Simulation summary

crystal, symmetry, case, functional, result, experiment
hexagonal LaZn3Si2, P6/mmm, P63/mcm before relaxation, r2SCAN meta-GGA, density 5.975 g/cm³; mean nearest-neighbour (NN) spacing 2.684 Å; a-axis lattice constant 5.595 Å; lattice parameter c 4.011 Å; minimum pair distance r_min around Zn sites 2.575 Å, -
spinel magnesium thioaluminate, -, -0.5% biaxial strain parallel to (001), GGA-PBEsol, density 2.623 g/cm³; mean nearest-neighbour (NN) spacing 2.410 Å; shortest Al–neighbor distance in the first coordination shell 2.419 Å; longest Al bond length in the first coordination shell 2.430 Å; out-of-plane strain normal to (001) 0.664 %, -
rhombohedral sodium aluminate (NaAlO2), R-3m, -, GGA-PBE, density 2.963 g/cm³; mean nearest-neighbour (NN) spacing 1.993 Å; a-axis lattice constant 2.933 Å; lattice parameter c 18.50 Å; average Na-site bond length (2 nearest neighbors) 2.104 Å, NaAlO2 (Pna21): density = 2.69 g/cm³
AlInGa2O6, P-3m1, -, GGA-PBEsol, density 5.866 g/cm³; mean nearest-neighbour (NN) spacing 1.961 Å; a-axis lattice constant 3.212 Å; lattice parameter c 11.95 Å; average Al-site bond length (6 nearest neighbors) 2.053 Å, -
hexagonal boron phosphide (BP), P-6m2, -, GGA-PBEsol, density 3.403 g/cm³; mean nearest-neighbour (NN) spacing 2.171 Å; a-axis lattice constant 2.994 Å; lattice parameter c 2.626 Å; minimum pair distance r_min around B sites 2.171 Å, "BP (cubic, F-43m): density = 2.97 g/cm³ (theoretical density)"
orthorhombic TeMoO6, Cmmm, -, GGA-PBE, density 4.412 g/cm³; mean nearest-neighbour (NN) spacing 1.908 Å; a-axis lattice constant 7.374 Å; b-axis length 12.80 Å; lattice parameter c 7.644 Å; average Te-site bond length (6 nearest neighbors) 1.933 Å, -
cubic tellurium (Te), Pm-3m, -1.2% biaxial strain parallel to (001), GGA-PBE, density 6.589 g/cm³; mean nearest-neighbour (NN) spacing 3.161 Å; shortest Te–neighbor distance in the first coordination shell 3.161 Å; longest Te bond length in the first coordination shell 3.219 Å; out-of-plane strain normal to (001) 0.628 %, "unstrained Te (hexagonal-rhombohedral, P3121): density = 6.25 g/cm³"
trigonal ZrSnS4, P-3m1, -, PBE+D3(BJ), density 4.232 g/cm³; mean nearest-neighbour (NN) spacing 2.569 Å; a-axis lattice constant 3.649 Å; lattice parameter c 11.50 Å; average Zr-site bond length (6 nearest neighbors) 2.561 Å, -
Sr2ZrRuO6, P4/mmm, -, GGA-PBE, density 5.721 g/cm³; mean nearest-neighbour (NN) spacing 2.180 Å; a-axis lattice constant 5.744 Å; lattice parameter c 4.077 Å; average Zr-site bond length (6 nearest neighbors) 2.062 Å, -
tetragonal LiScFe2O4, P4/mmm, -, GGA-PBE, density 4.616 g/cm³; mean nearest-neighbour (NN) spacing 2.004 Å; a-axis lattice constant 3.759 Å; lattice parameter c 5.793 Å; average Li-site bond length (8 nearest neighbors) 2.415 Å, -
tetragonal SiC3, P-4m2, -, GGA-PBE, density 3.296 g/cm³; mean nearest-neighbour (NN) spacing 1.697 Å; a-axis lattice constant 2.803 Å; lattice parameter c 4.112 Å; average Si-site bond length (4 nearest neighbors) 1.835 Å, -
rock-salt silver chloride, -, P21/m before relaxation, GGA-PBEsol, density 5.900 g/cm³; mean nearest-neighbour (NN) spacing 2.722 Å; a-axis lattice constant 5.444 Å; minimum pair distance r_min around Ag sites 2.722 Å, "density = 5.6 g/cm³ (cerargyrite), a = 5.547 Å (sodium chloride structure)"
WS3, P21/c, -, GGA-PBE, density 4.114 g/cm³; mean nearest-neighbour (NN) spacing 2.228 Å; a-axis lattice constant 7.772 Å; b-axis length 8.227 Å; lattice parameter c 8.294 Å; angle between the a and c axes of the conventional cell 121.5 °, -
trigonal InBNP, P3m1, -, rev-vdW-DF2, density 4.764 g/cm³; mean nearest-neighbour (NN) spacing 2.123 Å; a-axis lattice constant 2.692 Å; lattice parameter c 9.474 Å; average In-site bond length (9 nearest neighbors) 2.799 Å, -
cubic RbKTiCl6, F-43m, uniaxially strained by +1% along [001], GGA-PBEsol, density 2.705 g/cm³; mean nearest-neighbour (NN) spacing 2.585 Å; shortest Ti–neighbor distance in the first coordination shell 2.334 Å; longest Ti bond length in the first coordination shell 2.340 Å; average lateral strain -0.313 %, -
Co3S4, Fd-3m, +1% biaxial strain in the (001) plane, GGA-PBE, density 4.978 g/cm³; mean nearest-neighbour (NN) spacing 2.176 Å; shortest S–neighbor distance in the first coordination shell 2.142 Å; longest S bond length in the first coordination shell 2.271 Å; out-of-plane strain normal to (001) -1.045 %, "unstrained Co3S4 (linnaeite, Fd-3m): density = 4.85 g/cm³ (calculated from X-ray cell)"